formula	symmetry	case	theory	remark	result
Ti4Pt4GeSi3	R3m	neutral vacancy on the Si sublattice (site 3 of 3), simulation box of 36 atoms	r2SCAN	-	M_tot per cell 2 Bohr magnetons; largest local magnetic moment (spin contribution) 0.299 Bohr magnetons
V2Ni9Ga	P4/mmm	Hg substituting for Ga, 1 in 4	PBEsol	doubtful	M_tot per cell 0.000 Bohr magnetons
GdTaO4	P2/c	Bi substituting for Ta, 1 in 4	r2SCAN	-	M_tot per cell 28 Bohr magnetons; largest local magnetic moment (spin contribution) 6.751 Bohr magnetons
K2NiF4-type Ca2SiO4	-	Sb replacing Ca, 1 out of 10	HSE06	-	M_tot per cell 1 Bohr magnetons; largest local magnetic moment (spin contribution) 0.170 Bohr magnetons
Hg2Zn5Se7	Imm2	Cu substituting for Hg, 1 in 4	LDA	doubtful: the moment doesn't fit the electron count, so bands are partly filled on this k-mesh	M_tot per cell 0.529 Bohr magnetons; largest local magnetic moment (spin contribution) 0.139 Bohr magnetons
H4CdCN2OCl2	P-1	P replacing O, 1 out of 4	TASK	-	M_tot per cell 1.004 Bohr magnetons; largest local magnetic moment (spin contribution) 0.407 Bohr magnetons
Ca2LaNbO6	Pc	Cl replacing O (site 6 of 6), 1 out of 24	PBEsol	-	M_tot per cell 0.980 Bohr magnetons; largest local magnetic moment (spin contribution) 0.335 Bohr magnetons
AgInGeS4	I-4	Sn replacing In, 1 out of 5	PBEsol	doubtful: the k-mesh, or the interpolation on it, may be too coarse	M_tot per cell 0.926 Bohr magnetons
ReGe5N6O3	P1	middle pair	r2SCAN	-	M_tot per cell 2 Bohr magnetons; largest local magnetic moment (spin contribution) 0.453 Bohr magnetons; pair interaction energy (negative = attractive) -0.263 eV
Sn3GeSi6	Cm	P replacing Si (site 3 of 6), 1 out of 18	PBE0	doubtful	M_tot per cell 0.500 Bohr magnetons; largest local magnetic moment (spin contribution) 0.036 Bohr magnetons
Cs2ThH2S4	P-1	Br replacing S (next to 2 Th), 1 out of 16	PBEsol	doubtful	M_tot per cell 0.167 Bohr magnetons; largest local magnetic moment (spin contribution) 0.025 Bohr magnetons
TiSi3C4	P3m1	vanadium replacing Ti (site 1 of 2), 25% V substitution	LDA+SOC	doubtful	M_tot per cell 0.016 Bohr magnetons; largest local magnetic moment (spin contribution) 0.009 Bohr magnetons
β-HgS	F-43m	Nb substituting for Hg, 1 in 16	r2SCAN	doubtful: the moment doesn't fit the electron count, so bands are partly filled on this k-mesh	M_tot per cell 1.963 Bohr magnetons; largest local magnetic moment (spin contribution) 1.100 Bohr magnetons
RbNa5As2	Immm	neutral vacancy on the As sublattice, simulation box of 32 atoms	r2SCAN	doubtful	M_tot per cell 0.926 Bohr magnetons
Mg2ScSbO6	R3	neutral vacancy on the Mg sublattice (site 2 of 2), simulation box of 40 atoms	optB88-vdW	-	M_tot per cell 2 Bohr magnetons; largest local magnetic moment (spin contribution) 0.238 Bohr magnetons
YSc3Al3N7	Cm	neutral vacancy on the Al sublattice (site 3 of 3), simulation box of 42 atoms	LDA	doubtful: the moment doesn't fit the electron count, so bands are partly filled on this k-mesh	M_tot per cell 1.9 Bohr magnetons; largest local magnetic moment (spin contribution) 0.344 Bohr magnetons
wolframite-type NiMoO4	-	Al replacing Ni, 1 out of 4	PBEsol	not the ground state	M_tot per cell 5 Bohr magnetons; largest local magnetic moment (spin contribution) 1.342 Bohr magnetons
Na2NiO2	Cmc21	neutral vacancy on the Ni sublattice, simulation box of 30 atoms	BLYP	-	M_tot per cell 2 Bohr magnetons; largest local magnetic moment (spin contribution) 0.453 Bohr magnetons
AgRhGeS4	Imma	neutral vacancy on the Ge sublattice, simulation box of 28 atoms	PBEsol+SOC	doubtful: the moment doesn't fit the electron count, so bands are partly filled on this k-mesh	M_tot per cell 1.026 Bohr magnetons; largest local magnetic moment (spin contribution) 0.180 Bohr magnetons; maximum absolute local orbital moment 0.005 Bohr magnetons
GaAlS3	Pnma	neutral vacancy on the Al sublattice, simulation box of 40 atoms	r2SCAN	doubtful: the cell, or its vacuum, may be too small for this result	M_tot per cell 1 Bohr magnetons; largest local magnetic moment (spin contribution) 0.166 Bohr magnetons
Li2CrF6	P42/mnm	Pd replacing Li, 1 out of 8	r2SCAN+rVV10	-	M_tot per cell 11 Bohr magnetons; largest local magnetic moment (spin contribution) 2.126 Bohr magnetons
Ti6MoCo5	Immm	Nb replacing Ti (8-fold site), 1 out of 12	PBEsol	doubtful: the k-mesh, or the interpolation on it, may be too coarse	M_tot per cell 4.19 Bohr magnetons
CaSbO4	P-1	Cl replacing O (site 2 of 4), 1 out of 16	r2SCAN	-	M_tot per cell 1 Bohr magnetons; largest local magnetic moment (spin contribution) 0.154 Bohr magnetons
MgCu2SiSTe3	Cm	I replacing Te (site 1 of 2), 1 out of 12	LDA	doubtful: the moment doesn't fit the electron count, so bands are partly filled on this k-mesh	M_tot per cell 0.671 Bohr magnetons; largest local magnetic moment (spin contribution) 0.334 Bohr magnetons
scheelite-type LaAsO4	-	Ge replacing As, 1 out of 4	optB88-vdW	-	M_tot per cell 1 Bohr magnetons; largest local magnetic moment (spin contribution) 0.144 Bohr magnetons
NiZnGeO4	Cmcm	F replacing O (3-fold site), 12.5% F substitution	MS2	not the ground state; doubtful: the moment doesn't fit the electron count, so bands are partly filled on this k-mesh	M_tot per cell 3.124 Bohr magnetons; largest local magnetic moment (spin contribution) 1.695 Bohr magnetons
Ta3NbO10	Cm	N replacing O (site 8 of 8), 5% N substitution	optB86b-vdW	-	M_tot per cell 1 Bohr magnetons; largest local magnetic moment (spin contribution) 0.472 Bohr magnetons
K6CuSi2O8	P-1	P replacing O (site 4 of 4), 1 out of 16	r2SCAN+D4	-	M_tot per cell 3 Bohr magnetons; largest local magnetic moment (spin contribution) 0.614 Bohr magnetons
CaMgTi2O6	R3	Ag substituting for Mg, 1 in 4	HLE17	-	M_tot per cell 1 Bohr magnetons; largest local magnetic moment (spin contribution) 0.320 Bohr magnetons
AlB2	P6/mmm	Cr replacing Al, 12.5% Cr substitution	PBEsol	doubtful	M_tot per cell 1.23 Bohr magnetons; largest local magnetic moment (spin contribution) 1.051 Bohr magnetons
Mg2Cd3S5	R3m	neutral Mg vacancy (site 1 of 2), 30-atom cell	PBEsol	doubtful: the moment doesn't fit the electron count, so bands are partly filled on this k-mesh	M_tot per cell 1.75 Bohr magnetons; largest local magnetic moment (spin contribution) 0.291 Bohr magnetons
AgAlSe2O8	C2/m	Zn replacing Al, 1 out of 4	LDA	-	M_tot per cell 0.998 Bohr magnetons; largest local magnetic moment (spin contribution) 0.168 Bohr magnetons